Simulation summary

Compound & Symmetry & Case & Method & Length of lattice vector a [Å] & Mean dopant-site bond length (CN = 16) [Å] & Atomic volume change ΔΩ/Ω$_{0}$ [%] \\
\hline
AuCu$_{4}$In & F-43m & substitutional Ag on the In site (AgIn), 1/4 substitution & r2SCAN & 6.941 & 2.893 & -0.889 \\